compound & space group & theory & volume [Å^3/atom] \\
\hline
orthorhombic Fe4Sr3O7 & Cmmm, orthorhombic & r²SCAN+U & 13.9 \\
tetragonal RhMg2H5 & P4/nmm, tetragonal & r²SCAN+rVV10 & 8.8 \\
trigonal Zn3RuLi2 & P-3m1, trigonal & r2SCAN & 13.5 \\
hexagonal Ti6ZrHf2 & P6/mmm, hexagonal & r2SCAN & 19.0 \\
CaPd4Ti2O13 & P-1 & r2SCAN & 12.2 \\
tetragonal In2SrSe4 & I422, tetragonal & r2SCAN & 29.7 \\
LiRe2N4 & Pnnm & r2SCAN & 10.6 \\
triclinic VNiLiF7 & P-1, triclinic & r²SCAN+U & 11.0 \\
orthorhombic HfBiKS4 & Pmm2, orthorhombic & r2SCAN & 29.1 \\
monoclinic V2NiS4 & C2/m, monoclinic & PBE & 14.8 \\
rhombohedral Cu6Ti3Zr4 & R-3m, rhombohedral & r2SCAN & 15.9 \\
LiAlTe2 & I-42d & r²SCAN+rVV10 & 29.7 \\